formula  case  functional  remark  result
clean (0001) surface of Re  reaction WF6 → WF5* + F* (dissociative adsorption), lateral cell area of 1.05 nm²  r2SCAN+rVV10  not checked against measurements  reaction energy with the separated reactants as the zero of energy, to the product -1.71 eV; reaction energy relative to the separated reactants, product at the best site found -1.91 eV
β-Si3N4  Al at the Si position adjacent to O at the N position, N sublattice position coordinated by 3 Si atoms, mean separation 1.73 Å, total spin magnetization 1 μB (charge state -1), 0 μB (charge state -2)  r²SCAN  one charge is never the lowest (negative U); the pair isn't bound at some charges; such energies were too low in their lab check  vertical PL energy, conduction band electron captured by the defect at q = -1 0.11 eV; vertical optical ionization energy, electron to the conduction band, initial charge state -2 2.62 eV; vertical optical emission energy, defect to valence band, charge -2 before capture 2.36 eV; E_abs for hole photoemission to the valence band from q = -1 (vertical) 4.88 eV
gaseous TaCl2I3  -  ωB97X-D3(BJ)  -  μ 0.02 D
SiCl2 adsorbed on the Si-terminated HfSi(210) surface (b < c < a)  -  detailed balance with unit sticking on r2SCAN+rVV10//rev-vdW-DF2  the same calculation in rev-vdW-DF2 missed its lab check on binding energies  log10 k_des (s⁻¹) at 200 °C -12.6; log10 k_des (s⁻¹) at 300 °C -7.5; log10 k_des (s⁻¹) at 400 °C -4.0
adsorbate-free Ir(111) surface  ordered monolayer of the carboxylic acid C7H5F9O2 (R-COOH → RCOO* + ½ H2, R = 1H,1H,2H,2H-perfluorohexyl), grafting density 2.24 molecules/nm², 1 per simulation cell  rev-vdW-DF2  this kind of calculation missed its lab check  SAM thickness (uncoated surface's top atom to molecules' top atom, H atoms excluded) 8.4 Å
thermal ALD of Cu on Cu(111) from Cu(P(CH3)3)Cp, then CH3CH2I, then H2  doses: 10 Pa for 2 s then 100 Pa for 10 s then 100 Pa for 10 s, with 5 s purges  a mean-field microkinetic model on optB88-vdW//rev-vdW-DF2 (worse than guessing on published processes)  this model missed its lab check; the precursor already loosens a ligand as it lands; the model has no sink for the precursor's carbon, so any that stays limits growth; no sign that the precursor is stable  high-temperature end of the ALD window for a scan from 50 to 400 °C 400 °C
antipolar o-Hf0.75Zr0.25O2 (Pbca) with 12.5% La cation substitution compensated by 3.12% vacancies on the O sublattice  σ = 0, single SQS configuration, Hf21Zr7La4O62  GGA-PBEsol  not checked against measurements  min(a_pc, b_pc, c_pc) 5.065 Å; middle pseudocubic lattice parameter 5.143 Å; longest pseudocubic lattice constant 5.277 Å
adsorbate-free Ag(111) surface  ordered monolayer of the amine C8H19N (R-NH2 → RNH2*, R = octyl), grafting density 3.97 molecules/nm², 2 per simulation cell  optB88-vdW on rev-vdW-DF2 geometries  not checked against measurements; not every molecule is bonded to the surface  SAM formation energy per molecule vs the unfunctionalized surface and gas-phase precursor (negative if exothermic) -1.35 eV
Ga-Zn-O in the amorphous phase (Ga:Zn at. ratio 5:1)  Ga atom (bonded to 4 O; 3.79 Å from the defect) at interstitial H (charge -1; as H on metal; nearest metals Ga at 1.5 Å, Ga at 2.4 Å, Ga at 2.6 Å, Ga at 3.0 Å and Ga at 3.1 Å)  r²SCAN  not checked against measurements; a learned potential made the glass; usually not the lowest form at this charge; without the cell's charged background, about 0.2 eV higher per unit of positive charge; with the core hole its sign may differ  initial-state Ga 1s core-level shift (CLS) from the mean Ga binding energy in the defect-free film 0.19 eV; ΔE_B(Ga 1s, initial state) with respect to the same site in the defect-free cell -0.17 eV
4H-SiC  P at the C position adjacent to P at the Si position, 4H polytype, charge +1, spin 1/2, on the hexagonal site of C and the quasi-cubic site of Si, about Cs symmetry, nucleus: P with 3 Si at 2.15 to 2.17 Å and 1 P at 2.20 Å, part of the defect, 2.2 Å from the atom with the most spin  r2SCAN on HSE06 geometries  this charge is never the stable one  Voronoi atomic spin population ρ 0.082 electrons
gas-phase reaction GaH2Me → GaHMe + H  -  a collision-limit estimate on CCSD(T)//PBE0-D3(BJ)  not checked against measurements  upper-limit estimate of log10(k_∞ / s⁻¹) at T = 200 °C -20.9; upper-limit estimate of log10(k_∞ / s⁻¹) at T = 300 °C -14.3; upper-limit estimate of log10(k_∞ / s⁻¹) at T = 400 °C -9.7
T-phase (P42/nmc) ZrO2 (101) film with 6 layers of metal ions and vacuum on both sides  unpassivated, 1 substitutional Al on Zr and 1 F on O per 45 Å² cell in cation layer 1 from the surface, orientation indexed to a = 3.6 Å, b = 3.6 Å, c = 5.2 Å  r2SCAN+rVV10  not checked against measurements  dopant solution energy per Al atom, referenced to α-Al2O3 and HF consumed and monoclinic ZrO2 and H2O released -0.808 eV per Al; doping-induced change in the vacuum level difference (dopant-side surface minus opposite surface) 0.11 eV
gas-phase oxidative addition Rh(EtCp) + CH3OH → RhH(CH3O)(EtCp)  -  ωB97M-V//ωB97X-D3(BJ)  -  Eckart κ(T) at T = 100 °C for the highest TS of the reaction on the singlet surface 2.4; Eckart κ(T) at T = 200 °C for the highest TS of the reaction on the singlet surface 1.7; Eckart κ(T) at T = 300 °C for the highest TS of the reaction on the singlet surface 1.5; Eckart κ(T) at T = 400 °C for the highest TS of the reaction on the singlet surface 1.3
In-Zn-O in the amorphous phase (In:Zn at. ratio 1:2)  Zn atom (bonded to 4 O at 1.92 to 2.00 Å) (the lower in coupling of 2 such), defect-free quenched configuration #3  LAK on r2SCAN geometries  such values missed their lab check; a learned potential made the glass  ⁶⁷Zn quadrupolar coupling constant C_Q -20.0 MHz
amorphous In-Ga-Zn oxide (In:Ga:Zn = 10:1:1)  O atom (neighbours In at 2.04 Å (which has 5 O), In at 2.07 Å (5 O), In at 2.10 Å (5 O)), defect-free, quenched sample 4, 1 eV broadening, energy scale calibrated to ZnO's measured peak  r2SCAN with half a core hole  such values missed their lab check; a learned potential made the glass  O K-edge absorption threshold (taken at a cross-section of 0.25 Mb) 531.22 eV; spectral centroid E_c of the oxygen K-edge absorption in the range 528 to 548 eV 538.33 eV; O K-edge XANES peak energy (peak 1 of 4) 533.5 eV; O K-edge photoabsorption peak location (no. 2 of 4) 536.2 eV; O K-edge absorption peak energy (3rd of 4 peaks) 543.1 eV; energy position of peak 4 of 4 in the O K-edge X-ray absorption near-edge structure 547.1 eV
rutile GeO2  As at the Ge position adjacent to F at the O position, charge +1, spin 1/2, about Cs symmetry, nucleus: F with 2 Ge at 1.92 to 1.98 Å, part of the defect, 2.25 Å from the atom with the most spin  HSE  this charge is never the stable one; in a test radical the isotropic part was over 25% off the all-electron value  principal value of A(¹⁹F) with the smallest magnitude 420 MHz; intermediate-magnitude principal value of the ¹⁹F hyperfine tensor 423 MHz; principal fluorine-19 hyperfine coupling of greatest magnitude 703 MHz; A_FC^core(¹⁹F) -56.1 MHz